First-principles data

According to DFT (PBEsol), hexagonal beryllium (Be) [P63/mmc] (in shear on (0001) along [1-100], other stresses relaxed) (remark: not checked against measurements) has an engineering shear strain at the peak stress of 14 %.

At the PBEsol on HSE06 geometries level, the gallium–lithium complex (Ga_Al–Li_Al) in aluminum nitride (AlN) (charge +1, spin 3/2, about Cs symmetry) shows a net spin on all the Al atoms of 0.05 electrons, a net spin on all the Ga atoms of 0.00 electrons, a net spin on all the Li atoms of 0.10 electrons and a net spin on all the N atoms of 2.84 electrons.